Crystal; Space group; Case; Theory; Result; experimental value
Pd3PtCu4; P4/mmm, #123; P4/mmm order with 50% unlike pairs; PBEsol; atomic volume 13 Å3/atom; -
Ba4Ca2SnGeTe8; C2/m, #12; -; HSE06; calculated energy gap 2.1 eV; -
C14H12O8S4; P-1, #2; -; DD-r2SCANH; calculated energy gap 2.8 eV; -
Cs2TlAlCl6; Fm-3m, #225; -; revM06; calculated energy gap 6.4 eV; -
U3O8 (triuranium octoxide); P-62m, #189; -; HSE06; E_form -3.4 eV/atom; U3O8 (α, orthorhombic, Amm2): formation enthalpy = -853.5 kcal/mol
Pd6Cd; R-3; -; HISS; calculated energy gap 0.0 eV; -
HfTa2C; Cmmm; Cmmm order with 67% unlike pairs; PBEsol; calculated energy gap 0.0 eV; -
SnSc2Se2Te2; P1, #1; -; HSE06; calculated energy gap 0.6 eV; -
Ni2GeSe4; Fd-3m, #227; -; r2SCAN; bulk modulus K 78 GPa; -
Ba2Ag2ZrSe4S; Cm, #8; -; r2SCAN; CBM effective mass 0.52 m_e; -
In4Sn4BiSb3; Pm, #6; -; PBEsol; atomic volume 29 Å3/atom; -
V2CrRu9; P4/mmm, #123; -; r2SCAN; "electronic density of states near the Fermi level (within about 0.4 eV) 1.076 states/eV per atom; GH 157.9 GPa; Young's modulus (Voigt–Reuss–Hill average) 403.9 GPa; single-crystal elastic constant C11 445.3 GPa; single-crystal elastic constant C12 234.7 GPa; single-crystal elastic constant C13 235.4 GPa"; -